zirconium(IV) sulfide (ZrS2) in Pca21 by WC (remark: doubtful: it includes the strain energy of another functional's geometry) => relative energy vs. the Fm-3m polymorph -186.2 meV/atom